Relaxed structures from a DFT study of these cases:
- Si on N's site with added H near the interface of Si3N4 on the polar faces of GaN
- Si on N's site near the interface of Si3N4 on the polar faces of GaN

They can include metastable forms and reference structures, such as a clean host or a free molecule. Learned potentials proposed many of the starting structures, and made any amorphous part.

A periodic cell (Ga75H22N145Si51, charge +2), relaxed in r2SCAN:
293
Lattice="11.4786 0 0 -0.4415 11.4701 0 -0.2932 -0.2245 23.9293" pbc="T T T"
H 7.18 10.329 0.002
N 10.155 1.225 0.427
N 0.028 6.61 0.524
N 9.179 4.386 0.669
N 6.123 4.967 0.745
N 6.988 1.957 0.796
N 3.837 2.704 0.825
N 0.761 3.552 0.82
N 3.066 5.748 0.831
N 2.159 8.85 0.827
N 10.535 9.624 0.79
N 4.304 11.087 0.77
N 1.678 0.417 0.929
N 8.285 7.337 0.899
N 5.256 8.063 0.852
N 7.4 10.402 0.986
Ga 8.732 2.489 1.232
Ga 0.378 1.686 1.334
Ga 1.791 6.999 1.295
Ga 10.118 7.806 1.282
Ga 9.208 10.974 1.263
Ga 6.522 0.271 1.444
Ga 3.397 0.9 1.428
Ga 5.686 3.164 1.388
Ga 2.58 4.066 1.442
Ga 10.942 4.85 1.385
Ga 7.834 5.534 1.421
Ga 4.754 6.247 1.381
Ga 3.929 9.332 1.446
Ga 0.834 10.159 1.385
Ga 6.984 8.613 1.508
N 0.328 1.748 3.316
N 8.79 2.487 3.264
N 10.959 4.799 3.306
N 7.861 5.511 3.341
N 1.707 7.047 3.285
N 10.086 7.801 3.267
N 9.193 10.938 3.263
N 6.527 0.189 3.401
N 3.494 0.945 3.384
N 5.65 3.246 3.355
N 2.567 3.979 3.391
N 4.814 6.306 3.359
N 6.987 8.614 3.42
N 3.928 9.359 3.369
N 0.803 10.101 3.457
Ga 10.441 9.608 3.846
Ga 1.694 0.518 3.877
Ga 7.008 1.989 3.949
Ga -0.031 6.555 3.92
Ga 8.294 7.298 3.923
Ga 2.187 8.779 3.916
Ga 10.079 1.228 3.985
Ga 3.908 2.728 4.018
Ga 0.8 3.503 3.984
Ga 9.204 4.25 3.959
Ga 6.092 5.011 3.995
Ga 3.037 5.774 3.955
Ga 5.229 8.067 4.031
Ga 7.438 10.419 3.994
Ga 4.345 11.148 4.046
N 1.692 0.471 5.909
N 7.01 1.979 5.927
N 0.819 3.48 5.946
N 9.219 4.269 5.921
N 6.099 5.013 5.939
N 3.03 5.784 5.925
N -0.02 6.518 5.864
N 8.262 7.305 5.859
N 2.163 8.82 5.898
N 10.471 9.593 5.895
Ga 0.815 10.116 5.912
N 10.098 1.203 5.96
N 3.899 2.724 5.972
N 5.206 8.092 5.968
N 7.46 10.407 5.959
N 4.338 11.15 5.995
Ga 10.059 7.729 6.312
Ga 7.86 5.524 6.535
Ga 6.559 0.207 6.602
Ga 3.451 0.955 6.625
Ga 0.378 1.717 6.632
Ga 8.762 2.489 6.582
Ga 5.67 3.231 6.582
Ga 2.585 4.009 6.594
Ga 10.991 4.754 6.568
Ga 4.787 6.291 6.584
Ga 1.729 7.055 6.571
Ga 6.975 8.626 6.556
Ga 3.893 9.373 6.612
Ga 9.207 10.91 6.639
H 0.584 10.317 7.947
N 8.76 2.55 8.535
N 5.672 3.24 8.534
N 11.029 4.766 8.529
N 7.848 5.556 8.479
N 4.829 6.299 8.536
N 1.866 7.093 8.516
N 6.851 8.703 8.503
N 3.835 9.4 8.548
N 6.547 0.219 8.565
N 3.463 0.996 8.582
N 0.406 1.733 8.614
N 2.597 4.023 8.559
Si 10.126 8.053 8.626
N 9.21 10.993 8.606
N 0.829 10.257 8.929
Ga 9.216 4.349 9.136
Ga 8.021 7.355 9.139
Ga 10.079 1.316 9.227
Ga 7.001 1.999 9.196
Ga 3.925 2.768 9.23
Ga 6.118 4.998 9.167
Ga 3.098 5.779 9.212
Ga 0.203 6.469 9.169
Ga 5.142 8.115 9.155
Ga 7.434 10.43 9.218
Ga 4.322 11.164 9.195
Ga 0.867 3.505 9.263
Ga 2.145 8.86 9.297
Ga 1.778 0.582 9.411
Ga 10.529 10.004 9.687
N 8.331 7.396 11.046
N 9.207 4.37 11.054
N 6.15 5.005 11.111
N -0.031 6.647 11.076
N 5.237 8.074 11.087
N 4.28 11.118 11.132
N 10.067 1.274 11.165
N 7 1.985 11.159
N 3.913 2.784 11.183
N 3.02 5.819 11.152
N 2.146 8.861 11.237
N 7.449 10.425 11.184
N 0.838 3.547 11.252
N 1.748 0.49 11.368
N 10.557 9.861 11.597
Ga 6.482 0.183 11.733
Ga 8.771 2.598 11.716
Ga 10.964 4.876 11.684
Ga 7.874 5.63 11.743
Ga 4.811 6.272 11.728
Ga 6.986 8.63 11.735
Ga 5.683 3.242 11.803
Ga 10.103 7.939 11.757
Ga 3.942 9.312 11.804
Ga 3.532 1.009 11.919
Ga 0.344 1.75 11.917
Ga 2.616 4.071 11.947
Ga 1.709 7.07 11.865
Ga 9.085 11.086 12.034
Ga 0.978 10.156 12.147
H 0.153 1.548 13.44
H 3.848 1.174 13.497
N 6.114 0.004 13.557
N 8.937 2.964 13.566
N 10.803 5.199 13.601
N 8.083 5.78 13.646
N 5.019 6.11 13.613
N 10.003 7.801 13.638
N 6.99 8.282 13.603
N 2.958 4.283 13.811
N 1.412 7.136 13.766
N 4.073 8.69 13.771
N 5.59 3.153 13.868
N 9.025 0.014 13.985
H -0.01 4.528 14.027
N 1.609 9.828 14.011
H 6.559 3.396 14.107
Si 9.153 4.58 14.105
Si 8.407 7.422 14.168
Si 5.503 7.611 14.218
H 4.277 9.619 14.174
Si -0.208 6.833 14.289
Si 4.565 4.654 14.371
H 0.453 2.657 14.475
Si 2.402 8.335 14.521
H 9.326 10.989 14.542
Si 5.571 1.334 14.581
Si 8.819 1.744 14.75
Si 6.95 11.194 14.653
N 0.556 3.406 15.164
N 7.237 1.39 15.299
Si 2.182 3.905 15.282
Si 0.903 10.603 15.29
N 1.518 0.811 15.512
N 10.674 10.641 15.69
N 3.38 2.732 15.848
N 9.209 4.331 15.767
N 4.65 0.443 15.91
N 10.097 1.843 15.926
N 5.702 7.644 15.922
N 8.476 7.863 15.865
N 6.586 10.169 15.936
N -0.381 6.786 16.028
N 4.718 4.829 16.097
Si 10.623 3.462 16.192
N 2.812 8.036 16.195
Si -0.105 0.805 16.297
Si 3.022 1.173 16.288
H 9.041 5.111 16.389
N 1.962 5.255 16.406
Si 7.045 8.586 16.456
Si 9.81 7.582 16.912
Si 4.386 7.92 16.926
N 1.292 10.028 16.92
Si 5.269 10.858 16.935
Si 4.547 3.334 16.99
H 6.428 2.051 17.07
Si 3.456 5.387 17.214
Si 0.51 5.747 17.168
Si -0.365 10.194 17.316
N 4.253 9.57 17.548
N 11.084 4.206 17.629
Si 2.515 9.164 17.625
N 5.698 2.347 17.725
H 6.814 6.036 17.84
N 2.59 1.345 17.931
N -0.145 0.313 18.013
N 10.306 8.909 17.953
N 9.4 6.426 18.093
N 4.075 6.688 18.115
N 6.86 0.109 18.179
N 3.5 3.992 18.203
N 7.093 8.757 18.162
H 2.045 0.603 18.343
N 0.61 6.742 18.599
H 8.737 2.136 18.669
Si 7.929 5.981 18.798
Si 2.672 2.722 18.937
Si 7.378 10.35 18.889
N 9.642 2.198 19.13
Si 10.065 3.877 19.063
Si 5.92 1.261 19.156
N 8.359 4.416 19.338
Si 10.358 0.676 19.423
Si 10.57 6.502 19.378
N 2.115 8.838 19.351
N 8.983 10.661 19.513
Si 6.506 8.112 19.725
Si 10.114 9.286 19.658
Si 4.283 6.264 19.836
N 4.982 -0.083 19.955
N 1.299 3.015 19.966
Si 1.612 7.256 19.95
N 3.812 2.286 20.12
N 10.933 4.97 20.085
N 5.434 4.889 20.171
N 2.571 5.846 20.278
N 7.5 6.848 20.253
N 9.904 7.759 20.326
N 4.899 7.912 20.284
N 6.644 9.741 20.324
N 6.403 2.459 20.372
Si 7.116 4.024 20.431
N 2.145 0.303 20.506
Si 1.134 4.642 20.608
N -0.025 9.874 20.616
Si 1.72 10.05 20.593
Si 4.897 3.353 20.749
Si 3.777 0.727 20.789
Si 4.786 9.72 20.806
Si 1.132 1.581 21.046
N 10.991 0.922 21.134
H -0.383 10.693 21.123
Si 8.694 7.362 21.471
H 0.168 8.221 21.528
N 0.709 7.357 21.57
N 3.141 9.862 21.688
Si 7.268 10.081 21.917
N 8.363 0.277 22.137
N 7.36 4.289 22.169
N 0.782 4.814 22.319
N 8.213 8.735 22.333
N 4.511 3.629 22.405
N 9.544 6.012 22.361
N 5.538 10.135 22.411
H 7.555 0.824 22.457
N 4.078 0.929 22.469
Si 9.8 1.253 22.473
N 1.67 2.273 22.54
N 10.12 3.023 22.508
H 5.495 6.117 22.557
Si -0.166 6.217 22.625
Si 8.966 4.382 22.818
Si 5.781 4.715 22.921
Si 4.058 10.82 22.946
Si 3.428 2.397 23.029
Si 0.379 3.336 23.024
H 1.906 8.656 23.732
H 10.202 9.396 23.694
H 7.928 7.267 23.817
H 4.999 7.885 23.761

A periodic cell (Ga75H22N145Si51, charge +2), relaxed in r2SCAN:
293
Lattice="11.4786 0 0 -0.4415 11.4701 0 -0.2932 -0.2245 23.9293" pbc="T T T"
H 7.213 10.329 0.01
N 10.162 1.229 0.435
N 0.035 6.621 0.535
N 9.181 4.393 0.67
N 6.13 4.975 0.749
N 6.993 1.962 0.794
N 3.841 2.708 0.833
N 0.765 3.555 0.824
N 2.175 8.857 0.794
N 10.537 9.632 0.764
N 4.304 11.091 0.782
N 1.69 0.435 0.863
N 3.067 5.764 0.851
N 8.3 7.351 0.916
N 5.259 8.077 0.872
N 7.412 10.408 0.997
Ga 8.737 2.494 1.236
Ga 0.391 1.683 1.349
Ga 1.797 7.029 1.315
Ga 10.133 7.831 1.313
Ga 0.845 10.168 1.342
Ga 9.224 10.974 1.284
Ga 6.527 0.275 1.445
Ga 3.39 0.903 1.45
Ga 5.694 3.17 1.394
Ga 2.583 4.073 1.446
Ga 10.946 4.857 1.383
Ga 7.844 5.549 1.428
Ga 4.764 6.259 1.39
Ga 6.99 8.62 1.523
Ga 3.918 9.337 1.478
N 0.357 1.728 3.328
N 8.797 2.498 3.263
N 10.969 4.799 3.3
N 1.727 7.092 3.302
N 10.112 7.835 3.299
N 0.823 10.125 3.331
N 9.213 10.94 3.276
N 6.535 0.194 3.4
N 3.476 0.944 3.401
N 5.656 3.255 3.358
N 2.575 3.998 3.39
N 7.874 5.532 3.35
N 4.825 6.314 3.364
N 6.991 8.619 3.434
N 3.907 9.364 3.401
Ga 7.014 1.994 3.947
Ga -0.004 6.556 3.9
Ga 8.317 7.321 3.934
Ga 10.533 9.665 3.891
Ga 1.687 0.449 3.973
Ga 10.09 1.236 3.979
Ga 3.906 2.732 4.012
Ga 0.813 3.494 3.974
Ga 9.212 4.261 3.957
Ga 6.103 5.021 3.999
Ga 3.042 5.799 3.956
Ga 5.224 8.081 4.037
Ga 2.125 8.858 3.998
Ga 7.454 10.425 3.992
Ga 4.348 11.154 4.046
N 0.013 6.506 5.841
N 7.013 1.985 5.925
N 0.827 3.487 5.935
N 9.222 4.28 5.921
N 6.123 5.029 5.947
N 3.045 5.793 5.926
N 8.319 7.333 5.891
N 10.541 9.659 5.892
N 1.693 0.449 5.953
N 10.097 1.222 5.952
N 3.91 2.738 5.965
N 5.223 8.096 5.977
N 2.12 8.872 5.96
N 7.464 10.411 5.959
N 4.348 11.156 5.993
Ga 10.153 7.796 6.201
Ga 10.997 4.756 6.548
Ga 7.884 5.549 6.541
Ga 6.563 0.21 6.594
Ga 3.456 0.965 6.606
Ga 0.387 1.722 6.612
Ga 8.762 2.498 6.572
Ga 5.678 3.241 6.576
Ga 2.589 4.016 6.583
Ga 4.798 6.297 6.583
Ga 1.745 7.07 6.561
Ga 6.993 8.63 6.561
Ga 3.89 9.373 6.598
Ga 0.814 10.156 6.615
Ga 9.216 10.917 6.603
N 8.74 2.551 8.529
N 5.666 3.238 8.531
N 11.015 4.715 8.515
N 7.855 5.571 8.492
N 4.82 6.293 8.538
N 1.82 7.07 8.516
Si 10.064 8.002 8.504
N 6.875 8.682 8.515
N 3.842 9.385 8.541
N 6.545 0.211 8.56
N 3.466 0.984 8.563
N 0.391 1.716 8.596
N 2.589 4.015 8.551
N 0.81 10.199 8.603
N 9.186 10.998 8.58
Ga 9.203 4.338 9.14
Ga 5.143 8.108 9.149
Ga 10.062 1.328 9.207
Ga 6.987 1.991 9.191
Ga 3.913 2.754 9.218
Ga 6.11 4.993 9.166
Ga 3.083 5.774 9.203
Ga 0.186 6.379 9.176
Ga 8.003 7.336 9.237
Ga 2.115 8.874 9.238
Ga 7.425 10.423 9.215
Ga 4.32 11.153 9.179
Ga 1.758 0.49 9.292
Ga 0.871 3.468 9.255
H -0.32 8.292 9.468
Ga 10.589 10.104 9.549
N 10.054 1.266 11.147
N 9.193 4.361 11.06
N 6.137 4.991 11.114
N 3.009 5.805 11.147
N -0.052 6.614 11.073
N 8.302 7.385 11.105
N 5.229 8.061 11.084
N 4.271 11.102 11.115
N 6.988 1.975 11.157
N 3.896 2.766 11.171
N 0.831 3.528 11.245
N 2.123 8.845 11.194
N 7.431 10.416 11.181
N 1.721 0.44 11.269
N 10.549 9.834 11.475
Ga 6.462 0.176 11.728
Ga 8.759 2.585 11.715
Ga 10.953 4.848 11.695
Ga 4.797 6.262 11.724
Ga 10.088 7.924 11.748
Ga 5.661 3.222 11.794
Ga 7.854 5.608 11.768
Ga 1.692 7.056 11.844
Ga 6.961 8.632 11.755
Ga 3.919 9.297 11.772
Ga 3.492 0.979 11.877
Ga 0.349 1.715 11.871
Ga 2.608 4.055 11.94
Ga 9.083 11.065 11.987
Ga 0.961 10.136 12.096
H 0.204 1.503 13.402
H 3.731 1.12 13.451
N 6.103 0.01 13.558
N 8.937 2.958 13.565
N 10.792 5.196 13.607
N 5.015 6.103 13.611
N 9.996 7.811 13.63
N 6.978 8.287 13.618
N 8.076 5.775 13.666
N 2.952 4.279 13.806
N 1.403 7.131 13.751
N 4.059 8.684 13.756
N 5.579 3.136 13.871
N 9.025 0 13.964
H -0.019 4.529 14.037
N 1.583 9.819 13.985
H 6.551 3.385 14.094
Si 9.148 4.573 14.114
H 4.262 9.619 14.146
Si 8.399 7.424 14.17
Si 5.49 7.608 14.219
Si -0.216 6.834 14.283
Si 4.559 4.649 14.37
H 0.451 2.649 14.469
Si 2.39 8.334 14.503
H 9.325 10.976 14.522
Si 5.597 1.335 14.599
Si 6.951 11.18 14.641
Si 8.828 1.729 14.74
N 0.552 3.399 15.156
N 7.252 1.377 15.301
Si 2.176 3.901 15.277
Si 0.893 10.597 15.274
N 1.515 0.803 15.511
N 10.666 10.637 15.685
N 3.371 2.731 15.847
N 9.205 4.319 15.775
N 4.653 0.45 15.91
N 10.099 1.834 15.92
N 5.693 7.641 15.922
N 8.473 7.862 15.866
N 6.583 10.166 15.934
N -0.386 6.786 16.024
N 4.712 4.826 16.096
Si 10.621 3.453 16.192
N 2.806 8.035 16.182
Si -0.105 0.797 16.296
Si 3.017 1.171 16.285
H 9.041 5.102 16.395
N 1.956 5.253 16.402
Si 7.038 8.583 16.455
Si 9.806 7.579 16.912
Si 4.377 7.917 16.922
N 1.285 10.019 16.906
Si 5.269 10.858 16.932
Si 4.54 3.332 16.988
H 6.433 2.06 17.08
Si 3.449 5.385 17.213
Si 0.504 5.746 17.165
Si -0.369 10.189 17.311
N 4.242 9.57 17.537
N 11.084 4.202 17.627
Si 2.506 9.161 17.621
N 5.692 2.346 17.726
H 6.814 6.033 17.839
N 2.588 1.342 17.929
N -0.145 0.307 18.012
N 10.302 8.906 17.952
N 9.4 6.422 18.093
N 4.064 6.688 18.113
N 6.854 0.108 18.179
N 3.494 3.99 18.202
N 7.085 8.757 18.162
H 2.046 0.599 18.343
N 0.608 6.74 18.596
H 8.734 2.133 18.677
Si 7.928 5.979 18.799
Si 2.671 2.717 18.939
Si 7.373 10.349 18.891
N 9.644 2.195 19.127
Si 10.064 3.875 19.063
Si 5.911 1.258 19.159
N 8.358 4.414 19.338
N 2.11 8.838 19.347
Si 10.359 0.673 19.424
Si 10.569 6.502 19.38
N 8.979 10.66 19.512
Si 6.503 8.112 19.728
Si 10.11 9.286 19.657
Si 4.279 6.264 19.836
N 4.978 -0.086 19.956
N 1.301 3.013 19.971
Si 1.609 7.256 19.95
N 3.818 2.281 20.116
N 10.935 4.968 20.084
N 5.43 4.888 20.168
N 2.568 5.846 20.278
N 7.499 6.847 20.253
N 9.9 7.758 20.326
N 4.896 7.91 20.282
N 6.641 9.74 20.326
N 6.402 2.46 20.369
Si 7.116 4.025 20.433
N 2.143 0.303 20.507
Si 1.134 4.643 20.613
N -0.028 9.874 20.613
Si 1.718 10.05 20.594
Si 3.776 0.723 20.796
Si 4.896 3.353 20.752
Si 4.782 9.719 20.812
N 10.99 0.921 21.136
Si 1.13 1.58 21.051
H -0.387 10.69 21.125
Si 8.694 7.36 21.474
H 0.167 8.222 21.527
N 0.708 7.357 21.566
N 3.138 9.862 21.688
Si 7.264 10.081 21.921
N 8.363 0.275 22.146
N 7.362 4.29 22.169
N 0.781 4.816 22.324
N 8.209 8.733 22.332
N 4.513 3.627 22.409
N 9.547 6.013 22.363
N 5.533 10.133 22.414
H 7.559 0.817 22.486
N 4.079 0.928 22.473
Si 9.802 1.251 22.486
N 1.674 2.277 22.54
N 10.121 3.023 22.51
H 5.491 6.117 22.556
Si -0.163 6.224 22.637
Si 8.968 4.384 22.822
Si 5.784 4.717 22.927
Si 3.431 2.394 23.039
Si 0.379 3.337 23.03
Si 4.055 10.818 22.958
H 1.953 8.64 23.701
H 10.159 9.386 23.672
H 7.953 7.287 23.833
H 4.997 7.911 23.781

A periodic cell (Ga75H22N145Si51, charge +3, net moment 1 μB), relaxed in r2SCAN:
293
Lattice="11.4786 0 0 -0.4415 11.4701 0 -0.2932 -0.2245 23.9293" pbc="T T T"
N 10.153 1.236 0.416
N 0.028 6.618 0.519
N 9.178 4.393 0.667
N 6.121 4.974 0.749
N 6.985 1.964 0.79
N 3.836 2.713 0.825
N 0.759 3.56 0.818
N 2.162 8.856 0.82
N 10.534 9.634 0.776
N 4.302 11.095 0.769
N 1.679 0.43 0.905
N 3.062 5.756 0.852
N 8.28 7.342 0.895
N 5.254 8.068 0.854
N 7.39 10.406 0.973
Ga 8.727 2.497 1.233
Ga 9.199 10.982 1.241
Ga 0.377 1.689 1.329
Ga 1.782 7.014 1.3
Ga 10.113 7.817 1.273
Ga 6.521 0.279 1.446
Ga 3.392 0.906 1.427
Ga 5.686 3.169 1.394
Ga 2.574 4.065 1.449
Ga 10.939 4.856 1.388
Ga 7.835 5.542 1.425
Ga 4.758 6.256 1.39
Ga 3.929 9.339 1.448
Ga 0.837 10.172 1.371
Ga 6.983 8.619 1.51
N 10.086 7.813 3.25
N 9.182 10.957 3.231
N 0.327 1.757 3.309
N 8.786 2.497 3.262
N 10.955 4.809 3.307
N 7.858 5.519 3.343
N 1.703 7.053 3.286
N 6.524 0.196 3.401
N 3.496 0.954 3.38
N 5.648 3.253 3.359
N 2.564 3.988 3.395
N 4.808 6.311 3.365
N 6.986 8.62 3.419
N 3.929 9.363 3.372
N 0.815 10.113 3.43
Ga 10.441 9.633 3.807
Ga 1.695 0.527 3.866
Ga -0.041 6.569 3.92
Ga 8.3 7.307 3.92
Ga 2.184 8.788 3.911
Ga 10.075 1.234 3.974
Ga 7.006 1.994 3.951
Ga 3.906 2.735 4.02
Ga 0.794 3.51 3.985
Ga 9.201 4.257 3.959
Ga 6.091 5.017 3.998
Ga 3.03 5.782 3.963
Ga 5.231 8.075 4.034
Ga 7.441 10.426 3.986
Ga 4.343 11.154 4.045
N 10.463 9.643 5.797
N 1.694 0.483 5.901
N 7.005 1.978 5.93
N 0.811 3.491 5.949
N 9.212 4.271 5.923
N 6.096 5.018 5.946
N 3.017 5.795 5.938
N -0.038 6.535 5.865
N 8.271 7.309 5.855
N 2.153 8.828 5.901
Ga 0.803 10.132 5.881
N 10.094 1.213 5.951
N 3.894 2.73 5.975
N 5.21 8.094 5.977
N 7.46 10.406 5.956
N 4.335 11.151 5.996
Ga 10.065 7.805 6.297
Ga 7.862 5.533 6.529
Ga 6.991 8.619 6.546
Ga 6.56 0.202 6.597
Ga 3.449 0.957 6.62
Ga 0.374 1.721 6.622
Ga 8.759 2.488 6.578
Ga 5.667 3.231 6.58
Ga 2.577 4.013 6.594
Ga 10.98 4.768 6.562
Ga 4.78 6.294 6.583
Ga 1.702 7.064 6.568
Ga 3.889 9.372 6.606
Ga 9.215 10.913 6.616
H 0.652 10.294 7.938
N 8.754 2.525 8.536
N 5.665 3.221 8.537
N 11.012 4.731 8.532
N 7.831 5.516 8.48
N 4.804 6.293 8.544
N 1.774 7.093 8.53
N 6.936 8.655 8.509
N 6.551 0.192 8.566
N 3.466 0.987 8.583
N 0.407 1.718 8.612
N 2.586 4.02 8.567
Si 10.139 8.046 8.576
N 3.856 9.373 8.551
N 9.219 10.982 8.595
N 0.859 10.249 8.929
Ga 9.202 4.313 9.14
Ga 10.079 1.297 9.222
Ga 6.998 1.978 9.191
Ga 3.918 2.757 9.225
Ga 6.096 4.977 9.166
Ga 3.066 5.779 9.213
Ga 0.154 6.388 9.244
Ga 8.036 7.258 9.199
Ga 5.176 8.101 9.152
Ga 7.454 10.415 9.211
Ga 4.324 11.15 9.19
Ga 0.86 3.48 9.263
Ga 2.154 8.847 9.306
Ga 1.781 0.573 9.409
Ga 10.549 9.984 9.651
N 9.202 4.357 11.062
N 6.146 4.993 11.116
N -0.03 6.621 11.119
N 8.327 7.379 11.074
N 5.245 8.062 11.087
N 4.281 11.103 11.13
N 10.069 1.263 11.165
N 6.999 1.97 11.16
N 3.911 2.77 11.189
N 3.016 5.805 11.164
N 2.15 8.842 11.245
N 7.456 10.409 11.18
N 0.836 3.534 11.263
N 1.749 0.478 11.374
N 10.563 9.841 11.574
Ga 6.488 0.165 11.721
Ga 8.77 2.581 11.719
Ga 10.954 4.85 11.712
Ga 4.811 6.263 11.722
Ga 6.988 8.623 11.742
Ga 5.684 3.227 11.794
Ga 7.871 5.61 11.763
Ga 10.103 7.928 11.757
Ga 3.945 9.298 11.801
Ga 3.534 0.989 11.916
Ga 0.343 1.733 11.921
Ga 2.616 4.05 11.932
Ga 1.708 7.058 11.881
Ga 9.097 11.068 12.019
Ga 0.974 10.141 12.137
H 0.151 1.555 13.449
N 6.128 -0.019 13.55
H 3.869 1.165 13.496
N 8.93 2.957 13.572
N 10.786 5.191 13.622
N 5.005 6.104 13.616
N 10 7.795 13.642
N 6.986 8.278 13.611
N 8.068 5.771 13.665
N 2.978 4.244 13.836
N 1.418 7.108 13.786
N 4.071 8.679 13.774
N 5.597 3.14 13.884
N 9.038 0 13.98
H -0.031 4.52 14.049
N 1.6 9.807 14.009
H 6.572 3.378 14.107
Si 9.138 4.571 14.122
Si 8.404 7.417 14.175
Si 5.501 7.611 14.223
H 4.274 9.61 14.171
Si -0.217 6.826 14.297
Si 4.599 4.645 14.383
H 0.454 2.669 14.481
Si 2.402 8.324 14.529
H 9.341 10.977 14.535
Si 5.601 1.312 14.563
Si 6.966 11.171 14.645
Si 8.828 1.727 14.744
N 0.547 3.414 15.177
N 7.248 1.369 15.293
Si 2.152 3.939 15.314
Si 0.905 10.596 15.286
N 1.528 0.809 15.502
N 10.679 10.644 15.69
N 9.192 4.322 15.785
N 4.655 0.469 15.898
N 10.1 1.84 15.926
N 3.337 2.774 15.897
N 5.701 7.639 15.926
N 8.476 7.862 15.87
N 6.586 10.165 15.938
N -0.385 6.788 16.035
N 4.736 4.833 16.105
Si 10.608 3.462 16.207
N 2.814 8.034 16.204
Si -0.101 0.805 16.293
Si 3.029 1.167 16.272
H 9.027 5.11 16.4
N 1.962 5.276 16.422
Si 7.045 8.583 16.46
Si 9.808 7.587 16.918
Si 4.39 7.934 16.929
N 1.296 10.033 16.917
Si 5.278 10.868 16.932
Si 4.58 3.351 17.005
H 6.445 2.053 17.068
Si 3.464 5.408 17.218
Si 0.499 5.758 17.179
Si -0.36 10.197 17.317
N 4.253 9.585 17.54
N 11.085 4.213 17.635
Si 2.517 9.171 17.627
N 5.715 2.349 17.722
H 6.817 6.037 17.844
N 2.602 1.348 17.92
N -0.131 0.32 18.013
N 10.308 8.915 17.955
N 9.403 6.434 18.104
N 4.086 6.698 18.12
N 6.864 0.116 18.176
N 3.508 3.993 18.195
N 7.093 8.76 18.165
H 1.993 0.63 18.291
N 0.608 6.75 18.604
H 8.741 2.141 18.666
Si 7.931 5.984 18.803
Si 2.673 2.718 18.941
Si 7.381 10.355 18.889
N 9.647 2.203 19.123
Si 10.067 3.882 19.071
Si 5.925 1.261 19.163
N 8.364 4.42 19.343
N 2.117 8.845 19.348
Si 10.364 0.684 19.423
Si 10.572 6.51 19.39
N 8.986 10.67 19.506
Si 6.51 8.123 19.731
Si 10.114 9.298 19.658
Si 4.289 6.279 19.843
Si 1.614 7.264 19.949
N 4.986 -0.076 19.953
N 1.305 3.022 19.96
N 3.825 2.291 20.107
N 10.94 4.976 20.089
N 5.433 4.893 20.155
N 2.575 5.852 20.27
N 7.505 6.856 20.257
N 9.899 7.77 20.331
N 4.903 7.921 20.288
N 6.648 9.751 20.324
N 6.406 2.465 20.371
Si 7.124 4.025 20.436
N 2.147 0.315 20.49
Si 1.141 4.648 20.612
N -0.022 9.88 20.617
Si 1.723 10.06 20.588
Si 3.779 0.731 20.787
Si 4.902 3.359 20.753
Si 4.789 9.731 20.809
Si 1.133 1.587 21.047
N 10.993 0.93 21.13
H -0.383 10.694 21.132
Si 8.693 7.369 21.483
H 0.177 8.235 21.528
N 0.703 7.36 21.558
N 3.141 9.876 21.682
Si 7.269 10.095 21.92
N 8.363 0.289 22.13
N 7.359 4.296 22.169
N 0.789 4.823 22.32
N 8.211 8.745 22.333
N 4.51 3.638 22.403
N 9.545 6.017 22.357
N 5.537 10.147 22.408
H 7.558 0.832 22.466
N 4.078 0.94 22.463
Si 9.8 1.263 22.476
N 1.673 2.285 22.533
N 10.122 3.034 22.5
H 5.492 6.118 22.551
Si -0.166 6.223 22.629
Si 8.966 4.387 22.821
Si 5.782 4.72 22.93
Si 4.058 10.832 22.949
Si 3.426 2.405 23.032
Si 0.38 3.344 23.024
H 1.916 8.658 23.725
H 10.205 9.405 23.68
H 7.915 7.269 23.814
H 4.997 7.887 23.762
H 6.849 10.101 23.925
